Compound; Symmetry; System; Method; Remark; Result
Zr4AuAs; P4/mcc; (101) surface, 8.4 Å film; hybrid DFT (HSE06); -; electron work function 3.65 eV
Ge2BiGaTe5; R3m; neutral missing Ge atom (site 2 of 2), 36 atoms per supercell, pure elements as reference; DFT (LDA); doubtful: it includes the strain energy of another functional's geometry; formation energy E_f 0.86 eV
Ti2HfC; Cmmm; -; DFT (PBEsol); -; enthalpy of formation -0.47 eV atom⁻¹
alpha-NiK3O2; -; neutral missing O atom, supercell of 24 atoms; r2SCAN+rVV10; -; "cell spin magnetic moment 4 μB; max. atomic spin moment ms 0.844 μB"
In2Ga2As3Sb; Pmm2; -; hybrid DFT (HSE06); -; "calculated largest eigenvalue gap in the neighborhood of the Fermi level 0.375 eV; calculated occupied-unoccupied gap 0.375 eV"
ordered Sc2Hf0.5Ti1.5Ir3; Cm; -; DFT (r2SCAN); -; volume per atom 17.9 Å^3/atom
PbGe2F6; C2/m; (0 1 0) slab, thickness t = 6.9 Å; HISS+SOC; doubtful: the cells may differ in a second way, such as a distortion that only some of them made, so their differences needn't come from the stated change; calculated min. direct gap 5.614 eV
SrCa2As2P; Amm2; -; BEEF-vdW; -; calculated energy gap 0.18 eV
BiAg3Te4; C2/m; -; DFT (LDA); -; electronic density of states near the Fermi level (within about 0.4 eV) 0.418 states/eV per atom
CuK3C4N4; R3c; neutral Li in an interstitial position, 24 atoms per supercell, pure elements as reference; hybrid DFT (HSE06); -; formation energy E_f 0.99 eV
Mg2Ba3As4; C2/m; (0 1 0) slab, thickness t = 6.8 Å; DFT (r2SCAN); -; "average nearest-neighbor distance 2.757 Å; film thickness (nucleus to nucleus) 4.956 Å; shortest interatomic distance 2.319 Å"
Al4CuCo; P3m1; neutral missing Co atom, supercell of 24 atoms; DFT (r2SCAN); doubtful: the result may have an error that comes from the set-up or the analysis; mean radial shift ⟨Δr⟩ of the defect's first neighbours (negative if inward) -0.065 Å
InSiO3; P-31m; (11-20) slab, thickness t = 9.5 Å; hybrid DFT (HSE06); -; E_vac − E_CBM 4.16 eV
AlInNSb; P3m1; -; DFT (r2SCAN); -; "length of lattice vector a 3.914 Å; length of lattice vector c 6.521 Å; volumetric mass density 5.327 g/cm3; average nearest-neighbor distance 2.158 Å; shortest interatomic distance 1.858 Å"
TiAl3; C2/m; Sc substituting for Ti, 1 in 9; r2SCAN+SOC; -; substitution energy E_sub 0.40 eV
SnSi4C3Ge2; Imm2; 2D slab, number of layers: 1; DFT (LDA); doubtful: it includes the strain energy of another functional's geometry; enthalpy of formation 0.26 eV atom⁻¹